First-principles data

Q: What does r²SCAN give for Bi5O7(NO3) (pentabismuth heptaoxide nitrate) in P2_1/c?
A: The electron effective mass is 4.20 electron masses.

Task: estimate the r2SCAN+rVV10 result for La4SnAsTe2 in P2/m.
Answer: unscreened plasma energy of free electrons 3.02 eV, least unscreened plasma energy over polarisations 2.95 eV, lowest plasmon 13.73 eV, sunlight absorbed by an opaque piece 66 %, daylight through a 10 nm film 46 % and width of hyperbolic range 0.00 eV

Task: estimate the r²SCAN result for B6Sb in R-3m.
Answer: calculated least direct gap 2.64 eV and calculated band gap with spin-orbit coupling 2.28 eV

Q: What does r2SCAN+rVV10 give for RhSbTe4 in P2/m?
A: The plasma frequency is 4.09 eV, the rms Fermi velocity is 6.36 ×10⁵ m/s, the resistivity times mean free path is 20.8 ×10⁻¹⁶ Ω m², the lowest plasma frequency is 3.76 eV, the highest plasma frequency is 4.40 eV and the resistivity times mean free path along best axis is 17.9 ×10⁻¹⁶ Ω m².